Relaxed structures from a DFT study of these cases:
- a Ga vacancy with added 2 H near the interface of pseudomorphic Al0.25Ga0.75N on GaN(0001)
- a Ga vacancy near the interface of pseudomorphic Al0.25Ga0.75N on GaN(0001)

They can include metastable forms and reference structures, such as a clean host or a free molecule. Learned potentials proposed many of the starting structures, and made any amorphous part.

A periodic cell (Al20Ga139H2N160, net moment 1 μB), relaxed in r2SCAN:
321
Lattice="12.7344 0 0 0 11.0283 0 0 0 25.7721" pbc="T T T"
N -0.001 1.841 0.716
N 3.183 1.839 0.671
N 6.367 1.841 0.716
N 9.55 1.839 0.67
N 1.589 4.595 0.716
N 4.776 4.595 0.715
N 7.957 4.595 0.712
N 11.144 4.595 0.715
N -0.001 7.353 0.67
N 3.183 7.355 0.716
N 6.367 7.353 0.667
N 9.55 7.355 0.712
N 1.593 10.109 0.716
N 4.773 10.109 0.716
N 7.96 10.109 0.715
N 11.14 10.109 0.716
Ga 1.596 0.923 1.34
Ga 4.77 0.923 1.339
Ga 7.964 0.923 1.339
Ga 11.137 0.923 1.339
Ga 3.183 3.671 1.339
Ga 6.367 3.678 1.349
Ga 9.549 3.672 1.337
Ga 1.586 6.437 1.339
Ga 4.781 6.437 1.338
Ga 7.953 6.437 1.337
Ga 11.146 6.437 1.337
Ga -0.001 9.185 1.339
Ga 6.367 9.184 1.338
Ga 9.55 9.19 1.349
Ga 12.733 3.677 1.351
Ga 3.183 9.191 1.351
N 1.593 0.92 3.296
N 4.773 0.92 3.296
N 7.961 0.92 3.296
N 11.14 0.92 3.296
N -0.001 3.677 3.303
N 3.183 3.674 3.296
N 6.367 3.677 3.302
N 9.55 3.675 3.295
N 1.59 6.435 3.296
N 4.777 6.435 3.295
N 7.957 6.435 3.294
N 11.144 6.435 3.295
N 0 9.188 3.296
N 3.183 9.191 3.303
N 6.367 9.188 3.295
N 9.551 9.19 3.302
Ga 0 1.838 3.932
Ga 3.184 1.838 3.935
Ga 6.367 1.838 3.931
Ga 9.551 1.839 3.934
Ga 1.592 4.596 3.931
Ga 4.775 4.596 3.931
Ga 7.96 4.596 3.931
Ga 11.141 4.596 3.931
Ga 0 7.352 3.935
Ga 3.184 7.351 3.931
Ga 6.367 7.352 3.934
Ga 9.551 7.351 3.931
Ga 1.591 10.11 3.932
Ga 4.777 10.11 3.931
Ga 7.958 10.11 3.931
Ga 11.143 10.11 3.931
N 0.001 1.838 5.888
N 3.184 1.838 5.89
N 6.368 1.838 5.887
N 9.552 1.839 5.889
N 1.593 4.595 5.888
N 4.776 4.595 5.888
N 7.96 4.596 5.888
N 11.143 4.596 5.888
N 0 7.352 5.89
N 3.184 7.352 5.888
N 6.368 7.352 5.89
N 9.551 7.352 5.888
N 1.592 10.11 5.888
N 4.777 10.109 5.888
N 7.96 10.109 5.888
N 11.144 10.11 5.888
Ga 1.592 0.919 6.524
Ga 4.776 0.919 6.523
Ga 7.959 0.919 6.522
Ga 11.143 0.919 6.523
Ga 0.001 3.676 6.523
Ga 3.184 3.676 6.523
Ga 6.368 3.676 6.523
Ga 9.551 3.677 6.524
Ga 1.593 6.433 6.523
Ga 4.776 6.433 6.523
Ga 7.96 6.433 6.524
Ga 11.143 6.433 6.524
Ga 0.001 9.191 6.523
Ga 3.184 9.19 6.523
Ga 6.368 9.191 6.523
Ga 9.552 9.19 6.523
N 1.593 0.918 8.479
N 4.776 0.919 8.478
N 7.96 0.919 8.477
N 11.144 0.919 8.479
N 0.001 3.676 8.481
N 3.184 3.676 8.478
N 6.368 3.676 8.481
N 9.552 3.676 8.479
N 1.593 6.433 8.478
N 4.776 6.433 8.479
N 7.961 6.433 8.48
N 11.143 6.433 8.48
N 0.002 9.19 8.479
N 3.184 9.19 8.48
N 6.368 9.19 8.479
N 9.553 9.19 8.481
Ga 0.002 1.837 9.115
Ga 3.185 1.838 9.113
Ga 6.368 1.836 9.114
Ga 9.552 1.838 9.112
Ga 1.594 4.595 9.115
Ga 4.774 4.594 9.113
Ga 7.961 4.595 9.116
Ga 11.143 4.595 9.115
Ga 0.002 7.352 9.113
Ga 3.184 7.351 9.114
Ga 6.369 7.352 9.112
Ga 9.552 7.351 9.116
Ga 1.592 10.11 9.116
Ga 4.777 10.11 9.114
Ga 7.96 10.11 9.113
Ga 11.146 10.11 9.114
N 0.003 1.835 11.072
N 3.185 1.837 11.066
N 6.368 1.833 11.071
N 9.553 1.837 11.066
N 1.596 4.596 11.072
N 4.773 4.594 11.069
N 7.962 4.596 11.075
N 11.142 4.596 11.072
N 3.185 7.349 11.07
N 9.553 7.35 11.075
N 0.003 7.352 11.066
N 6.37 7.351 11.068
N 1.593 10.11 11.072
N 4.779 10.11 11.07
N 7.96 10.112 11.069
N 11.149 10.111 11.071
Ga 1.595 0.919 11.711
Ga 4.774 0.918 11.71
Ga 7.962 0.92 11.71
Ga 11.144 0.92 11.709
Ga 0.002 3.676 11.699
Ga 3.184 3.672 11.711
Ga 6.365 3.672 11.696
Ga 9.554 3.672 11.708
Ga 1.593 6.433 11.71
Ga 4.776 6.431 11.704
Ga 7.96 6.433 11.707
Ga 11.149 6.433 11.708
Ga 0.003 9.188 11.71
Ga 3.186 9.189 11.701
Ga 6.369 9.191 11.704
Ga 9.554 9.194 11.696
N 0 3.677 13.647
N 6.365 3.672 13.643
N 3.188 9.187 13.649
N 9.555 9.194 13.643
N 1.624 0.935 13.671
N 4.744 0.933 13.669
N 7.992 0.937 13.67
N 11.114 0.939 13.668
N 3.184 3.638 13.671
N 9.552 3.639 13.669
N 1.564 6.45 13.67
N 4.808 6.445 13.662
N 7.934 6.448 13.681
N 11.177 6.452 13.669
N 0.004 9.154 13.67
N 6.373 9.157 13.662
Ga 0.003 1.839 14.288
Al 3.185 1.836 14.276
Ga 6.366 1.833 14.286
Al 9.554 1.836 14.274
Ga 1.593 4.595 14.288
Ga 4.775 4.592 14.288
Ga 7.957 4.591 14.266
Ga 11.144 4.596 14.286
Ga 3.189 7.349 14.291
Al 6.371 7.35 14.25
Al 0.006 7.352 14.274
Ga 9.555 7.356 14.266
Ga 1.597 10.107 14.289
Ga 4.78 10.105 14.291
Ga 7.962 10.109 14.288
Ga 11.149 10.113 14.285
N 6.21 7.442 16.122
N 3.182 1.837 16.169
N 9.555 1.834 16.168
N 0.005 1.878 16.243
N 6.359 1.856 16.242
N 7.914 4.465 16.218
N 1.558 4.578 16.244
N 4.801 4.569 16.245
N 11.173 4.579 16.243
N 0.007 7.354 16.168
N 3.179 7.382 16.246
N 9.643 7.456 16.217
N 1.629 10.09 16.245
N 4.745 10.093 16.246
N 7.997 10.097 16.244
N 11.129 10.107 16.241
H 7.871 5.405 16.618
H 8.808 7.024 16.618
Al 0.003 3.676 16.849
Al 3.189 9.185 16.849
Ga 1.599 0.921 16.853
Ga 4.761 0.916 16.857
Ga 7.965 0.926 16.855
Ga 11.146 0.93 16.854
Al 6.326 3.637 16.862
Ga 9.575 3.65 16.867
Ga 3.175 3.666 16.855
Ga 1.586 6.435 16.856
Ga 4.773 6.416 16.878
Ga 11.18 6.427 16.867
Ga 0.008 9.185 16.854
Ga 6.381 9.2 16.878
Al 9.569 9.245 16.861
N 6.359 3.669 18.74
N 12.732 3.678 18.738
N 3.184 9.19 18.739
N 9.555 9.201 18.74
N 1.623 0.939 18.808
N 4.739 0.938 18.811
N 7.992 0.94 18.809
N 11.11 0.941 18.809
N 3.179 3.638 18.809
N 9.551 3.636 18.809
N 4.799 6.449 18.817
N 1.556 6.453 18.81
N 11.179 6.454 18.809
N 0.001 9.154 18.808
N 6.366 9.162 18.817
N 7.921 6.455 18.869
Ga -0.001 1.847 19.416
Al 3.182 1.839 19.415
Ga 6.367 1.844 19.421
Al 9.549 1.84 19.417
Ga 1.583 4.593 19.417
Ga 4.78 4.591 19.422
Ga 7.949 4.623 19.39
Ga 11.144 4.595 19.418
Al 6.385 7.342 19.392
Ga 9.522 7.348 19.39
Ga 3.182 7.359 19.42
Al 12.732 7.355 19.417
Ga 1.599 10.106 19.415
Ga 4.768 10.106 19.42
Ga 7.966 10.106 19.422
Ga 11.139 10.107 19.42
N 3.182 1.84 21.303
N 9.551 1.838 21.303
N 0 7.354 21.303
N 6.354 7.36 21.302
N -0.001 1.878 21.372
N 6.365 1.874 21.375
N 1.557 4.577 21.373
N 4.806 4.576 21.375
N 7.924 4.569 21.369
N 11.174 4.577 21.372
N 3.179 7.392 21.375
N 9.556 7.396 21.369
N 1.624 10.092 21.372
N 4.738 10.093 21.375
N 7.991 10.092 21.375
N 11.111 10.094 21.374
Ga 1.597 0.924 21.977
Ga 4.766 0.924 21.979
Ga 7.965 0.923 21.979
Ga 11.135 0.925 21.978
Ga 3.182 3.67 21.978
Al 6.368 3.677 21.975
Ga 9.545 3.671 21.973
Al 12.732 3.678 21.978
Ga 1.583 6.438 21.978
Ga 4.781 6.441 21.975
Ga 7.949 6.439 21.95
Ga 11.144 6.441 21.973
Ga -0.001 9.184 21.978
Al 3.182 9.191 21.979
Ga 6.364 9.182 21.975
Al 9.551 9.189 21.975
N 1.625 0.94 23.933
N 4.739 0.94 23.934
N 7.993 0.941 23.934
N 11.107 0.94 23.934
N 3.181 3.636 23.934
N 9.55 3.637 23.931
N -0.001 3.677 23.87
N 6.365 3.676 23.869
N 1.555 6.454 23.934
N 4.807 6.454 23.933
N 7.922 6.455 23.922
N 11.177 6.454 23.932
N -0.001 9.151 23.933
N 3.182 9.191 23.871
N 6.366 9.153 23.933
N 9.55 9.193 23.869
Ga -0.001 1.844 24.535
Al 3.182 1.839 24.545
Ga 6.366 1.844 24.535
Al 9.55 1.84 24.543
Ga 1.586 4.594 24.535
Ga 4.778 4.594 24.534
Ga 7.954 4.597 24.528
Ga 11.144 4.595 24.533
Ga 3.183 7.357 24.535
Al 6.368 7.352 24.538
Ga 9.547 7.356 24.528
Al 12.732 7.353 24.544
Ga 1.594 10.108 24.536
Ga 4.771 10.108 24.535
Ga 7.962 10.108 24.534
Ga 11.137 10.108 24.535

A periodic cell (Al20Ga139H2N160, net moment 1 μB), relaxed in r2SCAN:
321
Lattice="12.7344 0 0 0 11.0283 0 0 0 25.7721" pbc="T T T"
N -0.001 1.839 0.715
N 3.182 1.837 0.669
N 6.366 1.838 0.715
N 9.549 1.836 0.67
N 1.589 4.593 0.715
N 4.775 4.593 0.715
N 7.956 4.593 0.715
N 11.143 4.593 0.716
N -0.001 7.351 0.67
N 3.183 7.353 0.714
N 6.366 7.351 0.67
N 9.55 7.353 0.715
N 1.592 10.107 0.714
N 4.772 10.107 0.714
N 7.959 10.107 0.715
N 11.14 10.107 0.715
Ga 1.595 0.921 1.34
Ga 4.768 0.921 1.34
Ga 7.962 0.921 1.341
Ga 11.136 0.921 1.341
Ga 3.182 3.669 1.34
Ga 9.549 3.669 1.34
Ga 1.585 6.435 1.34
Ga 4.779 6.435 1.341
Ga 7.952 6.435 1.341
Ga 11.146 6.435 1.341
Ga -0.001 9.183 1.34
Ga 6.365 9.183 1.341
Ga 6.365 3.675 1.352
Ga 12.733 3.675 1.352
Ga 3.182 9.189 1.352
Ga 9.549 9.189 1.352
N 1.591 0.92 3.295
N 4.771 0.92 3.295
N 7.958 0.92 3.295
N 11.139 0.92 3.295
N 3.181 3.674 3.295
N 6.365 3.676 3.302
N 9.548 3.674 3.295
N 12.732 3.676 3.302
N 1.588 6.434 3.295
N 4.775 6.434 3.295
N 7.955 6.434 3.295
N 11.142 6.434 3.295
N 3.181 9.19 3.302
N 6.365 9.188 3.295
N 9.548 9.19 3.303
N 12.732 9.188 3.295
Ga 3.181 1.838 3.936
Ga 6.365 1.837 3.933
Ga 9.549 1.838 3.936
Ga 12.732 1.837 3.933
Ga 1.59 4.596 3.933
Ga 4.772 4.596 3.933
Ga 7.957 4.596 3.933
Ga 11.139 4.596 3.933
Ga 3.181 7.351 3.933
Ga 6.365 7.352 3.936
Ga 9.548 7.351 3.933
Ga 12.732 7.352 3.936
Ga 1.589 10.11 3.933
Ga 4.774 10.11 3.933
Ga 7.956 10.11 3.933
Ga 11.141 10.11 3.933
N 3.18 1.839 5.889
N 6.364 1.839 5.886
N 9.548 1.839 5.888
N 12.731 1.839 5.887
N 1.589 4.596 5.887
N 4.772 4.596 5.887
N 7.956 4.597 5.887
N 11.139 4.596 5.887
N 3.18 7.353 5.887
N 6.364 7.354 5.889
N 9.548 7.353 5.887
N 12.731 7.354 5.889
N 1.588 10.111 5.887
N 4.772 10.111 5.887
N 7.955 10.111 5.888
N 11.14 10.111 5.888
Ga 1.588 0.92 6.525
Ga 4.772 0.921 6.525
Ga 7.955 0.921 6.524
Ga 11.139 0.92 6.525
Ga 3.18 3.678 6.524
Ga 6.364 3.677 6.524
Ga 9.547 3.678 6.524
Ga 12.731 3.677 6.525
Ga 1.588 6.434 6.524
Ga 4.772 6.434 6.525
Ga 7.956 6.434 6.524
Ga 11.139 6.434 6.525
Ga 3.18 9.192 6.524
Ga 6.364 9.192 6.525
Ga 9.547 9.192 6.525
Ga 12.731 9.192 6.525
N 1.587 0.921 8.479
N 4.772 0.923 8.478
N 7.955 0.923 8.477
N 11.138 0.922 8.479
N 3.179 3.678 8.477
N 6.363 3.678 8.479
N 9.546 3.679 8.477
N 12.73 3.678 8.48
N 1.587 6.435 8.477
N 4.771 6.435 8.478
N 7.955 6.436 8.477
N 11.138 6.435 8.478
N 3.178 9.193 8.479
N 6.362 9.194 8.479
N 9.547 9.193 8.48
N 12.73 9.193 8.478
Ga 3.179 1.84 9.115
Ga 6.364 1.84 9.118
Ga 9.546 1.842 9.116
Ga 12.73 1.839 9.117
Ga 1.589 4.597 9.116
Ga 4.771 4.596 9.114
Ga 7.956 4.598 9.116
Ga 11.137 4.597 9.116
Ga 3.178 7.354 9.114
Ga 6.363 7.355 9.113
Ga 9.546 7.353 9.116
Ga 12.73 7.354 9.113
Ga 1.586 10.112 9.117
Ga 4.771 10.114 9.114
Ga 7.954 10.115 9.114
Ga 11.14 10.113 9.116
N 3.179 1.841 11.067
N 6.363 1.841 11.072
N 9.546 1.843 11.067
N 12.73 1.838 11.072
N 1.589 4.599 11.072
N 4.768 4.597 11.068
N 7.957 4.6 11.068
N 11.136 4.597 11.068
N 3.175 7.354 11.068
N 6.361 7.356 11.067
N 9.546 7.353 11.071
N 12.73 7.356 11.065
N 1.584 10.113 11.073
N 4.77 10.117 11.069
N 7.952 10.118 11.068
N 11.141 10.115 11.071
Ga 1.588 0.923 11.711
Ga 4.771 0.926 11.712
Ga 7.956 0.928 11.714
Ga 11.135 0.925 11.713
Ga 3.179 3.677 11.711
Ga 6.366 3.682 11.706
Ga 9.544 3.68 11.719
Ga 12.729 3.679 11.7
Ga 1.584 6.436 11.709
Ga 4.766 6.434 11.698
Ga 7.953 6.433 11.709
Ga 11.141 6.433 11.704
Ga 3.178 9.194 11.698
Ga 6.362 9.199 11.699
Ga 9.545 9.196 11.693
Ga 12.728 9.191 11.711
N 6.364 3.687 13.644
N 12.731 3.678 13.647
N 3.178 9.193 13.647
N 9.543 9.198 13.639
N 1.618 0.938 13.671
N 4.74 0.943 13.671
N 7.985 0.946 13.674
N 11.106 0.941 13.672
N 3.178 3.643 13.671
N 9.546 3.648 13.669
N 11.17 6.449 13.66
N 1.553 6.452 13.669
N 4.791 6.452 13.655
N 7.917 6.459 13.671
N 6.359 9.17 13.658
N 12.727 9.156 13.672
Al 6.349 7.364 14.219
Al 3.179 1.841 14.274
Ga 12.73 1.84 14.286
Ga 6.364 1.854 14.294
Al 9.546 1.851 14.282
Ga 1.587 4.595 14.287
Ga 4.775 4.595 14.285
Ga 11.135 4.593 14.288
Ga 9.537 7.348 14.257
Ga 3.175 7.354 14.281
Al 12.725 7.352 14.272
Ga 1.585 10.111 14.287
Ga 4.768 10.118 14.284
Ga 7.954 10.118 14.282
Ga 11.134 10.113 14.286
Ga 7.955 4.607 14.352
N 6.284 7.399 16.119
N 3.179 1.835 16.169
N 9.56 1.834 16.175
N 0.004 1.872 16.244
N 7.925 4.526 16.244
N 1.56 4.574 16.245
N 4.801 4.575 16.244
N 11.178 4.568 16.246
N 0.009 7.35 16.169
N 3.179 7.386 16.241
N 9.743 7.501 16.173
N 1.62 10.089 16.245
N 4.74 10.088 16.244
N 7.984 10.102 16.244
N 11.118 10.101 16.246
N 6.351 1.871 16.251
H 7.106 6.849 16.38
Ga 1.596 0.92 16.849
Ga 4.765 0.923 16.848
Ga 7.961 0.946 16.845
Al -0.001 3.671 16.845
Ga 3.184 3.663 16.848
Al 6.391 3.697 16.843
Ga 9.514 3.699 16.841
Ga 1.589 6.43 16.848
Ga 4.755 6.417 16.85
Al 3.18 9.188 16.843
Ga 12.733 9.181 16.849
Ga 11.137 0.938 16.851
Ga 11.171 6.404 16.859
Ga 6.368 9.209 16.854
Al 9.546 9.244 16.866
H 8.018 6.314 17.878
N 0.001 3.673 18.739
N 6.363 3.671 18.746
N 3.182 9.186 18.736
N 9.548 9.194 18.747
N 1.624 0.934 18.807
N 4.738 0.932 18.808
N 7.991 0.937 18.808
N 11.113 0.935 18.81
N 3.184 3.634 18.807
N 9.556 3.631 18.814
N 1.561 6.448 18.806
N 4.809 6.449 18.802
N 11.181 6.445 18.811
N -0.001 9.147 18.807
N 6.367 9.15 18.805
N 7.94 6.44 18.891
Ga 0.002 1.843 19.414
Al 3.183 1.835 19.411
Ga 6.362 1.84 19.411
Al 9.553 1.834 19.41
Ga 7.956 4.546 19.43
Ga 1.587 4.587 19.412
Ga 4.782 4.585 19.414
Ga 11.147 4.581 19.416
Al 0.006 7.349 19.412
Ga 3.182 7.356 19.412
Al 6.349 7.359 19.415
Ga 9.582 7.37 19.425
Ga 1.597 10.104 19.411
Ga 4.764 10.105 19.412
Ga 7.961 10.111 19.419
Ga 11.143 10.109 19.417
N 3.183 1.835 21.301
N 9.551 1.833 21.302
N 0.002 7.349 21.301
N 6.37 7.348 21.298
N 0.001 1.873 21.372
N 6.366 1.871 21.372
N 1.559 4.573 21.37
N 4.808 4.574 21.372
N 7.926 4.568 21.382
N 11.176 4.573 21.375
N 3.185 7.387 21.369
N 9.554 7.389 21.375
N 1.625 10.087 21.369
N 4.743 10.085 21.369
N 7.991 10.087 21.374
N 11.111 10.087 21.372
Ga 1.598 0.92 21.975
Ga 4.768 0.919 21.975
Ga 7.965 0.922 21.977
Ga 11.136 0.92 21.977
Al 0.001 3.673 21.977
Ga 3.183 3.665 21.976
Al 6.364 3.671 21.98
Ga 9.553 3.662 21.98
Ga 1.587 6.433 21.976
Ga 4.782 6.433 21.977
Ga 7.955 6.431 21.98
Ga 11.153 6.433 21.979
Ga 0.001 9.18 21.976
Al 3.183 9.187 21.976
Ga 6.367 9.18 21.977
Al 9.551 9.189 21.98
N 1.626 0.937 23.931
N 4.739 0.936 23.931
N 7.993 0.937 23.933
N 11.107 0.937 23.932
N 3.183 3.633 23.931
N 9.551 3.633 23.935
N 0 3.674 23.869
N 6.365 3.673 23.871
N 1.557 6.451 23.931
N 4.81 6.451 23.931
N 7.924 6.451 23.933
N 11.178 6.451 23.933
N 0 9.148 23.932
N 6.366 9.147 23.932
N 3.183 9.188 23.867
N 9.55 9.188 23.87
Ga 0 1.84 24.535
Al 3.183 1.836 24.543
Ga 6.366 1.839 24.536
Al 9.55 1.835 24.545
Ga 1.588 4.591 24.535
Ga 4.778 4.591 24.536
Ga 7.954 4.589 24.536
Ga 11.147 4.59 24.537
Al 6.367 7.35 24.545
Al 0 7.35 24.544
Ga 3.183 7.354 24.535
Ga 9.551 7.355 24.537
Ga 1.595 10.105 24.535
Ga 4.77 10.104 24.535
Ga 7.962 10.105 24.536
Ga 11.139 10.105 24.536

A periodic cell (Al20Ga139H2N160, net moment 1 μB), relaxed in r2SCAN:
321
Lattice="12.7344 0 0 0 11.0283 0 0 0 25.7721" pbc="T T T"
N 3.18 1.839 0.666
N 6.364 1.841 0.711
N 9.547 1.84 0.665
N 12.731 1.841 0.71
N 1.587 4.595 0.711
N 4.774 4.595 0.711
N 7.954 4.596 0.708
N 11.14 4.596 0.709
N 3.181 7.355 0.711
N 6.364 7.353 0.663
N 9.547 7.355 0.707
N 12.731 7.353 0.665
N 1.59 10.109 0.711
N 4.771 10.109 0.711
N 7.957 10.11 0.711
N 11.137 10.11 0.71
Ga 1.593 0.923 1.333
Ga 4.767 0.923 1.334
Ga 7.961 0.923 1.334
Ga 11.134 0.923 1.333
Ga 3.18 3.672 1.334
Ga 6.364 3.678 1.346
Ga 9.547 3.672 1.333
Ga 12.73 3.678 1.345
Ga 1.583 6.437 1.334
Ga 4.778 6.437 1.334
Ga 7.951 6.437 1.333
Ga 11.143 6.438 1.333
Ga 3.18 9.191 1.346
Ga 6.364 9.185 1.333
Ga 9.547 9.191 1.344
Ga 12.73 9.185 1.333
N 1.59 0.92 3.289
N 4.77 0.92 3.291
N 7.957 0.92 3.291
N 11.136 0.92 3.29
N 3.18 3.675 3.291
N 6.364 3.677 3.298
N 9.546 3.675 3.29
N 12.73 3.677 3.297
N 1.586 6.435 3.29
N 4.774 6.434 3.291
N 7.953 6.434 3.29
N 11.14 6.434 3.29
N 3.18 9.19 3.298
N 6.363 9.187 3.29
N 9.546 9.189 3.297
N 12.73 9.188 3.29
Ga 3.179 1.838 3.928
Ga 6.363 1.838 3.926
Ga 9.547 1.839 3.929
Ga 12.73 1.837 3.925
Ga 1.589 4.596 3.925
Ga 4.771 4.596 3.928
Ga 7.956 4.596 3.928
Ga 11.137 4.596 3.926
Ga 3.18 7.351 3.927
Ga 6.364 7.352 3.931
Ga 9.546 7.351 3.927
Ga 12.73 7.352 3.929
Ga 1.587 10.11 3.925
Ga 4.773 10.109 3.926
Ga 7.954 10.108 3.926
Ga 11.139 10.109 3.925
N 3.179 1.837 5.882
N 6.363 1.837 5.882
N 9.547 1.838 5.883
N 12.73 1.837 5.88
N 1.588 4.594 5.881
N 4.772 4.595 5.885
N 7.955 4.595 5.885
N 11.137 4.595 5.883
N 3.18 7.35 5.883
N 9.545 7.35 5.884
N 6.364 7.35 5.886
N 12.729 7.35 5.883
N 1.587 10.108 5.88
N 4.772 10.107 5.883
N 7.954 10.106 5.882
N 11.138 10.107 5.881
Ga 1.587 0.917 6.516
Ga 4.77 0.917 6.515
Ga 7.954 0.917 6.513
Ga 11.14 0.917 6.514
Ga 3.178 3.676 6.516
Ga 6.363 3.675 6.52
Ga 9.546 3.675 6.519
Ga 12.73 3.675 6.516
Ga 1.587 6.431 6.517
Ga 4.772 6.433 6.521
Ga 7.955 6.432 6.523
Ga 11.137 6.433 6.52
Ga 3.178 9.189 6.516
Ga 6.363 9.188 6.521
Ga 9.547 9.187 6.519
Ga 12.73 9.189 6.516
N 1.586 0.917 8.47
N 4.768 0.916 8.469
N 7.954 0.914 8.466
N 11.14 0.915 8.468
N 3.178 3.675 8.47
N 6.363 3.674 8.48
N 9.545 3.674 8.477
N 12.73 3.675 8.472
N 1.587 6.431 8.472
N 4.773 6.434 8.479
N 7.954 6.43 8.482
N 11.135 6.433 8.476
N 3.176 9.188 8.472
N 6.362 9.185 8.478
N 9.546 9.185 8.477
N 12.731 9.187 8.469
Ga 3.176 1.837 9.104
Ga 6.362 1.828 9.102
Ga 9.547 1.829 9.1
Ga 12.73 1.836 9.107
Ga 1.587 4.594 9.109
Ga 4.766 4.594 9.107
Ga 7.956 4.593 9.113
Ga 11.14 4.595 9.108
Ga 3.177 7.35 9.109
Ga 6.365 7.349 9.12
Ga 9.546 7.349 9.12
Ga 12.73 7.351 9.108
Ga 1.584 10.108 9.11
Ga 4.767 10.107 9.104
Ga 7.954 10.108 9.107
Ga 11.142 10.106 9.105
N 9.549 1.823 11.05
N 3.175 1.839 11.056
N 6.36 1.821 11.055
N 12.731 1.836 11.061
N 1.588 4.595 11.064
N 4.765 4.595 11.062
N 7.957 4.586 11.084
N 11.137 4.596 11.062
N 3.177 7.347 11.064
N 6.374 7.346 11.086
N 9.538 7.344 11.082
N 12.729 7.35 11.058
N 1.583 10.109 11.065
N 4.765 10.106 11.057
N 7.952 10.111 11.061
N 11.145 10.105 11.056
Ga 1.586 0.918 11.706
Ga 4.759 0.914 11.694
Ga 7.957 0.917 11.704
Ga 11.145 0.911 11.697
Ga 3.174 3.673 11.707
Ga 6.35 3.659 11.669
Ga 9.56 3.655 11.683
Ga 12.73 3.675 11.697
Ga 1.582 6.431 11.705
Ga 4.766 6.431 11.702
Ga 7.96 6.413 11.715
Ga 11.141 6.432 11.712
Ga 3.173 9.187 11.694
Ga 6.36 9.202 11.696
Ga 9.549 9.197 11.694
Ga 12.729 9.184 11.709
N 6.312 3.621 13.605
N 9.596 3.579 13.631
N 12.728 3.682 13.641
N 3.168 9.184 13.64
N 9.561 9.248 13.626
N 1.616 0.937 13.663
N 4.706 0.928 13.651
N 7.985 0.949 13.667
N 11.141 0.926 13.652
N 3.178 3.645 13.665
N 1.555 6.446 13.661
N 4.795 6.457 13.66
N 11.171 6.452 13.659
N 7.924 6.651 13.7
N 12.733 9.147 13.666
N 6.339 9.216 13.652
Al 6.289 7.448 14.247
Ga 0.004 1.848 14.289
Al 3.165 1.844 14.273
Ga 6.317 1.774 14.294
Al 9.593 1.779 14.278
Ga 1.584 4.596 14.288
Ga 4.767 4.599 14.292
Ga 11.141 4.607 14.3
Al 0 7.347 14.283
Ga 3.162 7.35 14.289
Ga 1.581 10.109 14.289
Ga 4.737 10.121 14.289
Ga 7.96 10.119 14.292
Ga 11.16 10.118 14.3
Ga 7.953 4.115 14.385
Ga 9.632 7.456 14.358
H 7.945 6.018 14.514
N 6.293 7.405 16.139
N 3.174 1.837 16.165
N 6.332 1.841 16.242
N 9.57 1.826 16.164
N 0.007 1.887 16.241
N 7.906 4.425 16.188
N 1.56 4.578 16.241
N 4.798 4.571 16.239
N 11.173 4.582 16.242
N 0.021 7.346 16.169
N 3.187 7.383 16.242
N 9.649 7.476 16.23
N 1.621 10.092 16.242
N 4.731 10.085 16.242
N 7.99 10.105 16.242
N 11.13 10.124 16.249
H 7.156 6.933 16.438
Ga 1.59 0.922 16.848
Ga 7.969 0.939 16.84
Ga 3.175 3.665 16.848
Al 6.365 3.666 16.842
Ga 9.532 3.698 16.843
Al 12.728 3.687 16.844
Ga 1.582 6.436 16.849
Ga 11.104 6.458 16.837
Al 3.175 9.184 16.846
Al 9.562 9.19 16.846
Ga 12.726 9.175 16.843
Ga 4.747 0.912 16.855
Ga 11.148 0.934 16.855
Ga 4.767 6.418 16.855
Ga 6.374 9.222 16.858
N 6.356 3.671 18.735
N 12.733 3.682 18.736
N 3.179 9.191 18.737
N 9.554 9.215 18.744
N 1.622 0.941 18.805
N 4.731 0.939 18.81
N 7.989 0.946 18.802
N 11.114 0.948 18.812
N 3.181 3.64 18.805
N 9.554 3.638 18.802
N 1.56 6.452 18.806
N 4.8 6.454 18.803
N 11.184 6.454 18.805
N -0.001 9.154 18.805
N 6.36 9.168 18.805
N 7.926 6.462 19.036
Al 3.177 1.842 19.411
Ga 6.361 1.841 19.408
Al 9.552 1.842 19.405
Ga 0 1.853 19.412
Ga 1.583 4.595 19.41
Ga 4.779 4.591 19.411
Ga 7.953 4.562 19.389
Ga 11.145 4.6 19.405
Al 0.001 7.354 19.404
Ga 3.173 7.361 19.412
Al 6.324 7.383 19.416
Ga 9.584 7.384 19.386
Ga 1.591 10.109 19.409
Ga 4.757 10.114 19.414
Ga 7.968 10.116 19.411
Ga 11.142 10.117 19.41
N 3.18 1.842 21.3
N 9.549 1.841 21.296
N 0.001 7.356 21.297
N 6.355 7.362 21.305
N -0.001 1.881 21.37
N 6.362 1.877 21.367
N 1.557 4.579 21.369
N 4.804 4.579 21.368
N 7.922 4.572 21.365
N 11.174 4.579 21.367
N 3.181 7.393 21.369
N 9.557 7.399 21.367
N 1.623 10.094 21.368
N 4.738 10.094 21.37
N 7.988 10.096 21.369
N 11.111 10.097 21.37
Ga 1.595 0.925 21.972
Ga 4.764 0.927 21.973
Ga 7.963 0.929 21.971
Ga 11.135 0.928 21.971
Ga 3.179 3.671 21.973
Al 6.363 3.677 21.97
Ga 9.55 3.671 21.968
Al 12.731 3.68 21.972
Ga 1.581 6.44 21.972
Ga 4.774 6.437 21.976
Ga 7.954 6.441 21.956
Ga 11.149 6.44 21.967
Al 3.179 9.193 21.974
Ga 6.365 9.194 21.976
Al 9.55 9.197 21.97
Ga 12.732 9.185 21.971
N 1.624 0.941 23.929
N 4.737 0.941 23.929
N 7.991 0.943 23.928
N 11.105 0.943 23.928
N 3.18 3.638 23.929
N 9.548 3.639 23.926
N 6.363 3.678 23.864
N 12.731 3.679 23.866
N 1.554 6.455 23.929
N 4.807 6.455 23.93
N 7.921 6.456 23.919
N 11.175 6.456 23.927
N 3.18 9.192 23.866
N 6.364 9.154 23.93
N 9.547 9.194 23.864
N 12.732 9.152 23.928
Al 3.18 1.84 24.539
Ga 6.364 1.845 24.53
Al 9.548 1.841 24.538
Ga 12.731 1.845 24.529
Ga 1.585 4.595 24.53
Ga 4.776 4.594 24.53
Ga 7.952 4.597 24.525
Ga 11.143 4.596 24.528
Ga 3.18 7.359 24.531
Al 6.366 7.354 24.536
Ga 9.547 7.359 24.524
Al 12.731 7.354 24.538
Ga 1.592 10.109 24.53
Ga 4.768 10.11 24.531
Ga 7.961 10.111 24.53
Ga 11.136 10.11 24.528
